We ran mTASK on a Mg3RhAg2(10-10) slab (P-3m1) (11.8 Å slab) and found that its density of states within about 0.2 eV of the Fermi level is 0.329 states/eV per atom.

We ran HISS on a Sr2P(11-20) slab (R-3m) (8.9 Å slab) and found that its electron affinity is 2.43 eV.

When AgPd11Cu4B2 (Pm) (far pair) is calculated with HSE06 (remark: doubtful: it includes the strain energy of another functional's geometry), the interaction energy of the pair (negative for attraction) is 0.051 eV.

We ran r²SCAN on a CsRbOsO4(100) slab (I-4) (16.6 Å slab) and found that its ionization potential is 4.56 eV.

When a 2D form of LaI3 (Cmcm) (number of layers: 2) is calculated with r2SCAN+D4, the ionization potential is 6.26 eV.

We ran HSE06 on a SrLa4Ag5(110) slab (P4/mmm) (10.7 Å slab) and found that its density of states within about 0.2 eV of the Fermi level is 0.784 states/eV per atom.

When neutral helium at an interstitial site in YRuGa5 (P4/mmm) (pure-element reservoirs, 28-atom supercell) is calculated with HSE06 (remark: doubtful: it includes the strain energy of another functional's geometry), the defect formation energy is 1.14 eV.

When WNi2Co (Ama2) is calculated with MACE-MPA-0 (machine-learned potential), the bulk modulus is 251 GPa.

When LiNbO3-type ZnTiO3 (R3c) is calculated with GW (G0W0 from PBE), the computed widest gap near the Fermi level is 4.998 eV and the computed gap between filled and empty levels is 4.998 eV. Experimentally, ZnTiO3 (R-3) has a band gap of 3.1 eV.

When Nb substituting for Pt in PtCu3 (Pm-3m) (1 in 8) is calculated with PBEsol, the substitution energy is 1.32 eV.

When Li substituting for Mg (site 3 of 3) in Mg2Pt3Al (Cmmm) (1 in 12) is calculated with r2SCAN+D3(BJ), the density of states within about 0.4 eV of the Fermi level is 0.205 states/eV per atom.

We ran r²SCAN on a CsCl-type LuCd(110) slab (7.7 Å slab) and found that its surface energy is 1.14 J/m².

We ran HSE06 on Cd2Al7GeAs8S2 (Pm) (near configuration) (remark: doubtful: a label or description may not fit the structure that was computed) and found that its computed widest gap near the Fermi level is 0.978 eV.

When substitutional gallium on the boron site in SrB2PtO6 (R-3) (sublattice concentration 1/8) is calculated with HSE06, the substitution energy is 2.71 eV.

We ran r²SCAN on Ca6FeN5 (P63/mcm) and found that its lattice constant a is 6.209 Å and its lattice constant c is 12.18 Å. Measurements on Ca6FeN5 (P63/mcm) find a = 6.237, c = 12.332 Å.

When the neutral nitrogen self-interstitial in Sc6AlN7 (R-3) (pure-element reservoirs, 28-atom supercell) is calculated with PBEsol, the defect formation energy is 2.79 eV.

We ran TASK on a neutral tellurium-site vacancy (site 3 of 4) in a sheet of ReTe2 (36-atom simulation cell) and found that its ionization potential is 4.35 eV.

We ran optB88-vdW on KRbLi2Te2 (P4mm) (remark: doubtful) and found that its hole mass (harmonic mean over directions) is 0.744 m_e.

We ran PBEsol on Hf3Cu5 (P4/mmm) and found that its volume is 15.0 Å³ per atom.

We ran N12 on a neutral niobium-site vacancy (site 2 of 4) in Nb6WIr (Amm2) (pure-element reservoirs, 32-atom supercell) (remark: doubtful: it includes the strain energy of another functional's geometry) and found that its defect formation energy is 2.71 eV.

When K2Au2ZrTe4 (C222) is calculated with BLYP, the energy of formation is -0.84 eV per atom.

We ran PBEsol+DMFT on inverse Heusler Fe2CoGe and found that its largest lasting moment of a d shell in the paramagnet is 2.457 μB and its largest instantaneous moment of a d shell is 2.682 μB.

We ran r2SCAN+D3(BJ) on Mo2S2SeTe (Cm) and found that its hole mass (harmonic mean over directions) is 1.043 m_e.

We ran r²SCAN on a neutral copper-site vacancy in CsCuBr3 (C2221) (40-atom simulation cell) and found that its mean outward shift of the defect site's first shell of neighbours is 0.410 Å and its largest shift of a host atom is 0.870 Å.